Mg2Co2Ge (C2/m, monoclinic), As_Ge center, 1 in 6; MS-PBEl; average DOS within approximately ±0.4 eV of the Fermi level: 0.576 states/eV per atom; spin polarisation of the electronic states near the Fermi level: -4.68 %
Mg4YAg (Pmma), Ca substituting for Mg (next to 2 Ag, 8 Mg and 2 Y), 1 in 16; HSE06 hybrid DFT; average DOS within approximately ±0.4 eV of the Fermi level: 0.437 states/eV per atom
BaAg2Ge2 (I4/mmm, tetragonal); optB88-vdW; average DOS within approximately ±0.4 eV of the Fermi level: 0.382 states/eV per atom
ScTiNi4Al2 (P4/mmm, tetragonal); DFT (PBEsol); average DOS within approximately ±0.4 eV of the Fermi level: 0.680 states/eV per atom
W2MoVTe8 (Pmm2, orthorhombic), Nb_W center (site 1 of 2), 1 in 4; rVV10; average DOS within approximately ±0.4 eV of the Fermi level: 0.443 states/eV per atom; spin polarisation of the electronic states near the Fermi level: -7.72 %; cell spin magnetic moment: 2.209 μ_B; highest spin magnetic moment among all atomic sites: 0.931 μ_B
Ga3AlN2Sb2 (P1, triclinic), neutral Sb_Ga center (site 6 of 6), 32-atom cell; HSE06 hybrid DFT; average DOS within approximately ±0.4 eV of the Fermi level: 0.169 states/eV per atom
La5Pb3Sb (P63/mcm); DFT (PBEsol); average DOS within approximately ±0.4 eV of the Fermi level: 0.993 states/eV per atom
ZrCu4Al (F-43m, cubic), Cd_Al center, 25% Cd; r²SCAN+SOC; average DOS within approximately ±0.4 eV of the Fermi level: 0.441 states/eV per atom